crystal & symmetry & system & theory & remark & E$_{surf}$ [J/m2] \\
\hline
SrRbSb (1 0 1) & P4/nmm, no. 129 & 9.3 Å film & LDA & doubtful: it includes the strain energy of another functional's geometry & 0.35 \\
γ-MnSe (10$\bar{1}$0) & - & 10.8 Å film & PBEsol & not the ground state & 0.42 \\
In$_2$La$_6$N (1 1 1) & Fm$\bar{3}$m, no. 225 & 17.5 Å film & PET-OMat-S (machine-learned potential) & - & 0.54 \\
Al$_4$Cr (1 0 0) & I4/m, no. 87 & 9.7 Å film & r2SCAN+SOC & doubtful: it includes the strain energy of another functional's geometry & 1.45 \\
Pb$_3$S$_2$Br$_2$ (1 1 0) & C2/m, no. 12 & 8.0 Å film & LDA & doubtful: it includes the strain energy of another functional's geometry & 0.32 \\
Ca4FeO5 & I4/m & (100) surface, 3.7 Å film & r²SCAN & doubtful: the reference from which the result counts may be unsound & 0.90 \\
ordered MgS$_{0.5}$Te$_{0.5}$ (1 1 0) & I$\bar{4}$2d, no. 122 & 10.7 Å film & TPSS & doubtful: it includes the strain energy of another functional's geometry & 0.43 \\
NiTiSrAs$_2$ (1 0 0) & I$\bar{4}$m2, no. 119 & 5.9 Å film & SevenNet-0 (machine-learned potential) & - & 0.81 \\
FeCo3Pd2 & P3m1 & (11-20) surface, 6.5 Å film & HSE06 & doubtful: it includes the strain energy of another functional's geometry & 1.55 \\
InNb$_3$ (1 1 0) & P4/mmm, no. 123 & 9.6 Å film & r²SCAN & - & 1.89 \\
AlMo$_4$Nb$_2$Ti (10$\bar{1}$0) & R$\bar{3}$m, no. 166 & 3.9 Å film & r²SCAN & - & 2.49 \\
Al$_5$Ru$_6$P (0 0 1) & Immm, no. 71 & 12.5 Å film & SevenNet-l3i5 (machine-learned potential) & - & 2.34 \\
Sn6S2SeTe3 & C2/m & (010) surface, 19.3 Å film & HISS & doubtful: it includes the strain energy of another functional's geometry & 0.18 \\
BiAuAs (0 0 1) & P2$_1$3, no. 198 & 13.1 Å film & PBEsol & - & 0.49 \\
AlMn (1 0 0) & Pmma, no. 51 & 8.5 Å film & HSE06 & doubtful: it includes the strain energy of another functional's geometry & 1.28 \\
MgCaSb (1 0 0) & I4/mmm, no. 139 & 4.4 Å film & LDA & doubtful: it includes the strain energy of another functional's geometry & 0.91 \\
SnZnKCs (0 1 0) & Ama2, no. 40 & 12.3 Å film & r2SCAN+SOC & doubtful: it includes the strain energy of another functional's geometry & 0.41 \\
In$_5$Sr (10$\bar{1}$0) & P6/mmm, no. 191 & 13.4 Å film & PBEsol & - & 0.74 \\
Sr2ZnWO6 & I4/m & (100) surface, 11.1 Å film & LDA & doubtful: it includes the strain energy of another functional's geometry & 1.57 \\
CaTl3 & Pm-3m & (111) surface, 22.0 Å film & r2SCAN+SOC & doubtful: it includes the strain energy of another functional's geometry & 0.42 \\
Ga$_4$HgAs$_4$S (11$\bar{2}$0) & R3m, no. 160 & 6.0 Å film & PBEsol & - & 0.61 \\
Sn$_2$Ag$_2$La (1 0 0) & I4/mmm, no. 139 & 6.8 Å film & HSE06 & doubtful: it includes the strain energy of another functional's geometry & 1.05 \\
InAuMg (1 1 0) & F$\bar{4}$3m, no. 216 & 9.1 Å film & r2SCAN+SOC & - & 0.87 \\
Ag$_2$GeS$_2$Te (1 0 0) & Imm2, no. 44 & 8.3 Å film & PBEsol & - & 0.29 \\